When GaSc₂Si₂ (#127) is calculated with HSE06, the ΔH_f is -0.71 eV/atom.

When Ir₂Si₃ (#164) is calculated with HSE06, the lowest zone-centre optic mode frequency (negative when imaginary) is 89.75 cm⁻¹.

We ran vdW-DF-cx on Ga₅N₂As₃ (#160) (fixed Ga₅N₂P₃ cell) and found that its average DOS within approximately ±0.2 eV of the Fermi level is 0.059 states/eV per atom.

When AlCuAu₄ (#65) is calculated with SCAN+rVV10 (remark: doubtful: it includes the strain energy of another functional's geometry), the ΔH_f is -0.30 eV/atom.

We ran r²SCAN-L on GaAuTi (#216) and found that its m_h* (harmonic average over directions) is 0.938 m0.

We ran r²SCAN on Th₂N₂Se (#164) (ε = +2% along [1-100], all other strain components zero) and found that its lowest zone-centre optic mode frequency (negative when imaginary) is 94.62 cm⁻¹, its ε_∞ (isotropic average) is 7.329 and its zero-frequency electronic refractive index (directional average) is 2.707.

We ran HSE06 on RhMnSrP₂ (#119) and found that its lowest zone-centre optic mode frequency (negative when imaginary) is 104.8 cm⁻¹.

When Al₂SSe₂ (#109) is calculated with TASK, the calculated energy band gap is 4.11 eV.

We ran HSE06 on CuNiTe (#216) (P = 15 GPa) and found that its calculated energy band gap is 0.00 eV.

We ran PBEsol on HSE06 bands with spin–orbit coupling on TiSiC₂ (#115) (ε_[001] = -2%, uniaxial) and found that its 300 K electron mobility averaged over x, y and z is 50.68 cm2/V·s, its longitudinal electron mobility (parallel to stress, 300 K) is 19.10 cm2/V·s, its average electron mobility perpendicular to the stress at 300 K is 66.47 cm2/V·s, its μ_h (300 K, directional average) is 229.6 cm2/V·s, its μ_p (∥ stress, 300 K) is 304.2 cm2/V·s and its 300 K mobility of holes averaged over directions perpendicular to the stress is 192.3 cm2/V·s.

When NaSbS (P21/m) is calculated with r²SCAN, the D_calc is 3.403 g/cc, the mean nearest-neighbour distance is 2.523 angstrom, the a-axis length is 5.304 angstrom, the b is 4.430 angstrom, the lattice constant c is 7.356 angstrom and the conventional unit cell angle β is 93.49 degrees.

When AgCd2AlTe4 (I-42m) (at 3 GPa) is calculated with r²SCAN+D3(BJ)-ATM, the calculated energy band gap is 1.61 eV.

When ScO₂ (#12) (ε_[100] = +1.5%, uniaxial) is calculated with PBEsol, the total energy per atom referenced to zero strain is 1.779 meV per atom and the uniaxial stress (tension positive) is 3.696 GPa.

When Cu₂AuLa₃ (#123) is calculated with r²SCAN+D3(BJ)-ATM, the ΔH_f is -0.35 eV/atom.

When Sn₂Pd (#225) is calculated with PBEsol (remark: without LO-TO splitting), the ω_max(Γ) is 142 cm⁻¹.

We ran AM05 on SnSi₇ (#156) (ε_[1-100] = -2.4%, uniaxial) and found that its average DOS within approximately ±0.2 eV of the Fermi level is 0.089 states/eV per atom, its total energy per atom referenced to zero strain is 4.052 meV per atom and its uniaxial stress (tension positive) is -2.631 GPa.

When InCsS₂ (#166) is calculated with r²SCAN+rVV10, the m_h* (harmonic average over directions) is 0.722 m0.

When AgAuHf (#107) is calculated with LAK, the ΔH_f is -0.17 eV/atom.

We ran MACE-MPA-0 (machine-learned potential) on PtLaGe₃ (#107) (ε_[001] = -1.5%, uniaxial) and found that its lowest zone-centre optic mode frequency (negative when imaginary) is 69.19 cm⁻¹.

We ran PET-MAD-S 1.6 (machine-learned potential) on In₅P₃As₂ (#160) (remark: without LO-TO splitting) and found that its ω_max(Γ) is 328 cm⁻¹.

We ran HSE06 on Co2GeS4 (I-42m) (remark: doubtful: it includes the strain energy of another functional's geometry) and found that its ΔH_f is -0.70 eV/atom.

We ran MS1 on RuO₂ (#136) and found that its average DOS within approximately ±0.2 eV of the Fermi level is 0.433 states/eV per atom.

We ran GW (G0W0@r²SCAN) on AuLaSe₂ (#12) (fixed LaAuS₂ cell) and found that its calculated energy band gap is 2.01 eV.

We ran r²SCAN+D3(BJ) on InZn₂Zr₃ (#123) and found that its average DOS within approximately ±0.4 eV of the Fermi level is 0.765 states/eV per atom.

When α-cristobalite SiO₂ ((110)-plane biaxial strain: -1%) is calculated with DD-r²SCANH, the calculated energy band gap is 10.52 eV. Experimentally, unstrained SiO2 (quartz, P3121) has a band gap of 9.3 eV (single crystal, 298 K, indirect).

We ran PBEsol on RuW₂Ta₃ (#35) and found that its longitudinal wave speed c_L in a polycrystal is 4.775 km s⁻¹, its polycrystalline shear wave velocity is 2.390 km s⁻¹ and its Θ_D (elastic) is 315.5 K.

When Au₂SrBa₃O₄I₂ (#8) is calculated with HSEsol, the calculated energy band gap is 3.36 eV.

We ran r²SCAN on Al₂CuPd (#123) and found that its a-axis length is 4.254 angstrom, its lattice constant c is 3.006 angstrom, its D_calc is 6.835 g/cc and its mean nearest-neighbour distance is 2.604 angstrom.

When SrClI (Pnma) is calculated with rVV10, the cell volume per atom is 31.1 Å^3/atom.

We ran PET-OMat-S (machine-learned potential) on SnBe₂SiAs₄ (#82) ((110)-plane biaxial strain: -1.6%) and found that its cell volume per atom is 20.5 Å^3/atom.

When HfOSe (#129) (fixed HfOS cell) is calculated with PBEsol, the calculated energy band gap is 0.33 eV.

We ran MACE-MPA-0 (machine-learned potential) on NiZr₃ (#123) (remark: without LO-TO splitting) and found that its ω_max(Γ) is 154 cm⁻¹.